First-principles data

compound & symmetry & method & VB effective density of states at 300 K [per cm³] & energy offset ΔE to the next same-spin valence band [eV] & magnitude of the VBM offset between spin channels [eV] \\
\hline
FeMnLa2O6 & P-1 & r2SCAN+U & 2.5e+20 & 2.00 & 0.64 \\
RuCoLiF6 & P-31c & r2SCAN+U & 2.3e+21 & 0.00 & 0.29 \\
BaSr2MnCl8 & P2/m & r2SCAN+U+rVV10 & 1.7e+20 & 0.02 & 0.59 \\
PuNa2Cs3Cl9 & P-3m1 & r2SCAN+rVV10 & 6.4e+20 & 0.00 & 0.01 \\
Na2CuCO7S & P21/m & r²SCAN & 4.8e+20 & 0.00 & 0.20 \\
VMgAc2O6 & R-3 & r2SCAN+U & 2.1e+21 & 1.40 & 1.48 \\
Cu2MgCr4S8 & R-3m & r²SCAN & 1.5e+20 & 0.00 & 0.07 \\
V2MnSe2S2 & C2/m & r²SCAN & 2.8e+19 & 0.35 & 0.08 \\